DFT results

rev-vdW-DF2 predicts that CH3NC(CH3)(O)NCH3_ads on ruthenium (10-15) has a net Bader charge of the adsorbate of -1.12 e, a work function shift on adsorption at 1 adsorbate per 1.35 nm² of -0.51 eV and a highest harmonic wavenumber of the adsorbate of 3073 cm-1.